GGA-PBEsol predicts that tetragonal Ba<sub>2</sub>N [P4/nmm, tetragonal] has a ρ<sub>calc</sub> of 3.747 g/cm3, a lattice constant a of 5.045 Å and a length of lattice vector c of 10.05 Å.
HSE predicts that hexagonal InPdY [P-62m, hexagonal] has a near-Fermi-level density of states (DOS, window half-width ≈ 0.4 eV) of 0.488 states/eV per atom and a Γ-point frequency of the computational cell's topmost phonon branch of 174.8 1/cm.
r²SCAN gives hexagonal MoN<sub>2</sub> [P6<sub>3</sub>/mmc, hexagonal] (at a pressure of 2.5 GPa) a ΔV/V of -0.728 %.
MACE-MPA-0 (machine-learned potential) gives monoclinic LuY<sub>3</sub>B<sub>4</sub> [Cm, monoclinic] (+0.8% (001) biaxial strain) an E(ε) − E(0) of 1.547 meV per atom and an average in-plane normal stress (+ tensile, − compressive) of 1.696 GPa.
GGA-PBEsol predicts that tetragonal Pt<sub>6</sub>NbTi [P4/mmm, tetragonal] has a calculated band gap of 0.00 eV.
SevenNet-0 (machine-learned potential) predicts that Au5In [P-62m] (remark: doubtful: it relaxed to a cell whose proportions differ from the given one's by over 8%) has a volume of 18.8 Å^3/atom.
HSE predicts that trigonal Pb<sub>3</sub>SeTe<sub>2</sub> [P-3m1, trigonal] has a volume of 32.8 Å^3/atom.
GGA-PBEsol predicts that trigonal Rh<sub>2</sub>SrSb<sub>2</sub> [P3<sub>2</sub>21, trigonal] has a lowest zone-center optical phonon frequency (negative if imaginary) of 41.02 1/cm.
r²SCAN predicts that cubic AlAuHf [F-43m, cubic] has a volume of 20.3 Å^3/atom.
r²SCAN predicts that tetragonal Al<sub>2</sub>InPdBa [I4mm, tetragonal] has a near-Fermi-level density of states (DOS, window half-width ≈ 0.2 eV) of 0.468 states/eV per atom, a direction-averaged ω<sub>p</sub> of 4.834 eV, a bare in-plane plasma frequency ω<sub>p</sub>,ab of 5.065 eV, a Drude plasma energy ħω_p along the c axis of 4.336 eV, an orientation-averaged ρλ product of 14.86 10⁻¹⁶ Ω m² and a ρ<sub>0λ</sub> within the basal plane of 13.21 10⁻¹⁶ Ω m².
rigid-ion Morse (force field) predicts that rutile SnO2 [P42/mnm] (-0.75% biaxial strain in the (100) plane) has an E(ε) − E(0) of 1.378 meV per atom and an average in-plane normal stress (+ tensile, − compressive) of -2.475 GPa.
PBEsol+D3(BJ) gives InAl2As2Sb [P3m1] a direction-averaged hole mass m<sub>h</sub> (harmonic mean) of 0.149 m_e, a shear modulus (VRH average) of 30.88 GPa, a Hill Young's modulus E<sub>H</sub> of 79.89 GPa, a c<sub>11</sub> of 112.0 GPa and a c<sub>12</sub> of 43.39 GPa.
GGA-PBEsol gives AlN [P42/mnm] (at 12 GPa) a lowest zone-center optical phonon frequency (negative if imaginary) of 122.2 1/cm, an orientation-averaged phonon thermal conductivity at room temperature of 238.9 W/mK, a 300 K lattice thermal conductivity (LTC) transverse to the c axis of 206.2 W/mK, a c-axis κ<sub>lat</sub> at room temperature of 304.1 W/mK and a κ<sub>l</sub>,avg (300 K, no isotope scattering) of 239.2 W/mK. Measurements on AlN (2H, P63mc) at ambient pressure find a thermal conductivity of 2.85 W/(cm K), or 285 W/(m K). Measurements on AlN (P63mc) at ambient pressure find a thermal conductivity of 170 W/(m K) (packaging material). Measurements on AlN (phase not stated) at ambient pressure find a thermal conductivity of 181 W/(m K) (ceramic, sintered with 8% YF3, yttrium aluminate second phase).
HSE gives rhombohedral Zn<sub>2</sub>Au<sub>2</sub>Pd [R-3m, rhombohedral] (-1.5% (0001) biaxial strain, out-of-plane dimension fixed) a lowest zone-center optical phonon frequency (negative if imaginary) of 102.9 1/cm.
GGA-PBEsol predicts that monoclinic CdBeSeTe [Cc, monoclinic] has a static dielectric constant ε<sub>0</sub> of 10.6.
HISS gives trigonal VTe<sub>2</sub> [P-3m1, trigonal] (+2.4% [1-100]/[0001] shear strain) a calculated band gap of 0.00 eV.